Calculated properties

formula & space group & case & theory & result & experimental value \\
\hline
B33 HfPt & - & (1 1 1) surface & r2SCAN+rVV10 & WF 4.22 eV & - \\
CdZn3O4 & Pmn21 & - & r²SCAN & ΔH$_f$ -1.52 eV per atom & - \\
In3Se2 & R-3m & - & r2SCAN+rVV10 & average volume per atom 26.4 Å^3/atom & - \\
Ta2GaC MAX phase & P63/mmc & no spin & r²SCAN & crystallographic density D$_x$ 13.00 g/cm3; energy of cohesion 7.17 eV per atom; N(E$_F$) 0.375 per eV per atom & Ta2GaC (P63/mmc): density 13.01 g/cm³ (X-ray diffraction) \\
Lu16Bi15IrO48 & R3 & - & HSE06 & calculated VBM–CBM gap 3.30 eV & - \\
trigonal LaAlTeO$_6$ & P312, trigonal & - & r²SCAN & ΔH$_f$ -2.59 eV per atom & - \\
trigonal Ge$_3$Te$_2$Se & P-3m1, trigonal & - & HSE06+D3 & ΔH$_f$ -0.10 eV per atom & - \\
hexagonal GeSb2Te4 & R-3m & - & r2SCAN+rVV10 & calculated E$_g$ (direct) 0.37 eV & - \\
tetragonal Li-La-Bi compound LiLaBi$_2$ & P4/nmm, tetragonal & (1 1 1) surface & r2SCAN+rVV10 & surface formation energy 0.87 J m⁻² & - \\
chalcopyrite copper aluminium diselenide & I-42d, tetragonal & - & r²SCAN & elastic shear modulus 32 GPa; Young's modulus E 83 GPa & - \\
monoclinic thorium iridium silicide (Th$_2$Ir$_2$Si) & C2/c, monoclinic & (1 0 1) surface & r²SCAN & O adsorption energy (r2SCAN) -2.72 eV; C adsorption energy (r2SCAN) 1.58 eV; E$_{ads}$(C) − E$_{ads}$(O) (r2SCAN) 4.299 eV & - \\
CaFe2O4-type strontium yttrium oxide & - & neutral O vacancy, in the oxygen-rich limit & r²SCAN & defect formation energy 7.06 eV & - \\
tetragonal calcium tantalum oxide (Ca$_3$Ta$_2$O$_8$) & I4$_1$/a, tetragonal & - & r²SCAN & average volume per atom 13.1 Å^3/atom & - \\
CdP4 & P21/c & - & HSE06 & calculated E$_g$ (direct) 1.12 eV & optical gap 1.0 eV (monoclinic, polycrystal, 300 K, optical absorption edge) \\
cubic indium aluminum antimonide (InAl$_3$Sb$_4$) & P-43m, cubic & Pt replacing Al & r2SCAN+rVV10, against HSE06's band edges & donor level below the CBM 1.11 eV; acceptor energy level E$_A$ measured from the top of the valence band 0.74 eV; depth of the deepest CTL from the closest band edge 0.74 eV & - \\
Mg2CdS3 & Cmc21 & - & HSE06 & calculated E$_g$ (direct) 3.74 eV; calculated E$_g$^SOC 3.72 eV & - \\